Computed values

Within DFT-r2SCAN, an In atom (bonded to 5 O at 2.06 to 2.27 Å) in amorphous InGaZnO4 of low density (5.24 g/cm³) (defect-free, quenched sample 4) (remark: such values missed their lab check, which had only other elements; a learned potential made the glass) is found to have a quadrupole coupling C_Q of ¹¹⁵In of -229 MHz and a field-gradient asymmetry η of 0.12.
Within HSE06 on r²SCAN geometries, an In atom (bonded to 5 O and 1 H; to 5 O without the defect; 2.02 Å from the defect) at interstitial H (charge -1; as H on metal; nearest metals Ga at 1.8 Å, In at 2.0 Å, In at 2.7 Å, In at 3.0 Å and Ga at 3.0 Å) in amorphous InGaZnO_x (In/Ga/Zn molar ratio 2/2/1) (remark: such values missed their lab check, which had only other elements; a learned potential made the glass; usually not the lowest form at this charge) is found to have a quadrupole coupling C_Q of ¹¹⁵In of 240 MHz.
An In atom (bonded to 6 O at 2.14 to 2.37 Å) in amorphous In-Zn oxide (In:Zn = 1:2) (defect-free, quenched sample 2) was studied in HSE06 on r²SCAN geometries (remark: such values missed their lab check, which had only other elements; a learned potential made the glass; the sign means little, as η is near 1), where its quadrupole coupling C_Q of ¹¹⁵In equals -174 MHz.
Within LAK on r²SCAN geometries, an In atom (bonded to 4 O; to 5 O without the defect; 2.33 Å from the defect) at an O vacancy (charge 0; the missing O was bonded to 3 In; nearest metals In at 1.7 Å, In at 2.1 Å, In at 2.3 Å, In at 3.3 Å and In at 4.0 Å) in In₂O₃ (amorphous) (remark: such values missed their lab check, which had only other elements; a learned potential made the glass; the structure isn't a minimum in HSE06; it may ionize in a larger cell) is found to have a quadrupole coupling C_Q of ¹¹⁵In of 229 MHz.
An In atom (bonded to 6 O; 3.80 Å from the defect) at an O vacancy holding two H (charge 0; as two H on metals; the missing O was bonded to 3 In; nearest metals In at 1.9 Å, In at 2.1 Å, In at 2.1 Å, In at 3.7 Å and In at 3.7 Å) in amorphous In-Ga oxide (In:Ga = 3:1) was studied in HSE06 on r²SCAN geometries (remark: such values missed their lab check, which had only other elements; a learned potential made the glass), where its quadrupole coupling C_Q of ¹¹⁵In equals 210 MHz.
Within HSE06 on r²SCAN geometries, an In atom (bonded to 5 O; to 6 O without the defect; 2.43 Å from the defect) at an O vacancy (charge +2; the missing O was bonded to 2 In, 1 Ga and 1 Zn; nearest metals Zn at 2.2 Å, Ga at 2.4 Å, In at 2.4 Å, In at 2.6 Å and Zn at 3.5 Å) in amorphous InGaZnO_x (In/Ga/Zn molar ratio 2/1/1) (remark: such values missed their lab check, which had only other elements; a learned potential made the glass) is found to have a quadrupole coupling C_Q of ¹¹⁵In of 164 MHz.
An In atom (bonded to 6 O; 2.62 Å from the defect) at interstitial H (charge -1; as a hydroxyl; nearest metals Zn at 2.3 Å, In at 2.5 Å, In at 2.6 Å, In at 2.8 Å and In at 2.8 Å) in amorphous In-Zn oxide (In:Zn = 1:1) was studied in HSE06 on r²SCAN geometries (remark: such values missed their lab check, which had only other elements; a learned potential made the glass; metals trap two of the electrons, and in HSE06 such forms are almost never as stable as charge +1; includes a lasting rearrangement of the glass), where its quadrupole coupling C_Q of ¹¹⁵In equals -205 MHz.
An In atom (bonded to 6 O at 2.10 to 2.34 Å) in amorphous InGaZnO_x (In/Ga/Zn molar ratio 3/1/1) (defect-free, melt-quenched sample 4) was studied in LAK on r²SCAN geometries (remark: such values missed their lab check, which had only other elements; a learned potential made the glass), where its quadrupole coupling C_Q of ¹¹⁵In equals -195 MHz.
An In atom (bonded to 5 O; 2.80 Å from the defect) at an O vacancy holding one H (charge +1; as H on metal; the missing O was bonded to 4 In; nearest metals In at 2.0 Å, In at 2.2 Å, In at 2.8 Å, In at 3.0 Å and In at 3.6 Å) in amorphous In-Zn-O with In:Zn = 5:1 was studied in LAK on r²SCAN geometries (remark: such values missed their lab check, which had only other elements; a learned potential made the glass), where its quadrupole coupling C_Q of ¹¹⁵In equals -432 MHz.
Within LAK on r²SCAN geometries, an In atom (with a share of the trapped electrons; neighbours O at 2.15, 2.19, 2.20, 2.20 and 2.50 Å; nearest metal In at 2.78 Å; 3.6 Å from the defect) at interstitial H (charge -1; as a hydroxyl; nearest metals Ga at 2.5 Å, In at 2.7 Å, Ga at 2.8 Å, In at 3.1 Å and Ga at 3.3 Å) in amorphous In-Ga oxide (In:Ga = 1:1) (remark: such values missed their lab check, which had only other elements; a learned potential made the glass; it may ionize in a larger cell; metals trap two of the electrons, and in HSE06 such forms are almost never as stable as charge +1; includes a lasting rearrangement of the glass) is found to have a quadrupole coupling C_Q of ¹¹⁵In of 226 MHz and a field-gradient asymmetry η of 0.79.
An In atom (bonded to 6 O at 2.10 to 2.35 Å) in amorphous InGaZnO_x (In/Ga/Zn molar ratio 4/1/1) (defect-free, melt-quenched sample 3) was studied in r²SCAN with semicore states (remark: such values missed their lab check, which had only other elements; a learned potential made the glass), where its quadrupole coupling C_Q of ¹¹⁵In equals 177 MHz.
Within HSE06 on r²SCAN geometries, an In atom (bonded to 6 O at 2.07 to 2.44 Å) in amorphous InGaZnO_x (In/Ga/Zn molar ratio 2/1/2) (defect-free, melt-quenched sample 1) (remark: such values missed their lab check, which had only other elements; a learned potential made the glass) is found to have a quadrupole coupling C_Q of ¹¹⁵In of -247 MHz.
Within DFT-r2SCAN, an In atom (bonded to 5 O and 1 H; to 5 O without the defect; 1.92 Å from the defect) at interstitial H (charge -1; as H on metal; nearest metals In at 1.8 Å, In at 1.9 Å, Zn at 2.9 Å, In at 3.0 Å and Zn at 3.4 Å) in amorphous In-Zn-O with In:Zn = 2:1 (remark: such values missed their lab check, which had only other elements; a learned potential made the glass; usually not the lowest form at this charge) is found to have a quadrupole coupling C_Q of ¹¹⁵In of 65 MHz and a field-gradient asymmetry η of 0.80.